Calculated properties

According to r2SCAN with semicore states, an In atom (bonded to 5 O at 2.05 to 2.27 Å) in amorphous form of InGaZnO4 (defect-free, quenched sample 6) (remark: such values missed their lab check, which had only other elements; a learned potential made the glass; the sign means little, as η is near 1) has a quadrupole coupling constant C_Q of ¹¹⁵In of 241 MHz.